At the r2SCAN level, Mg migration along the Ti-terminated Rh(111)/TiN(111) coincidence interface (16:13 surface unit cells, twist angle 13.9°, in-plane strain in TiN of -0.4% and -0.4%) (remark: this method missed its lab check; an idealized interface; metastable, as the host can rebuild around the defect) shows a relative energy of the substitutional Mg–vacancy pair on Rh sites, referenced to the most stable Mg state there of 1.39 eV.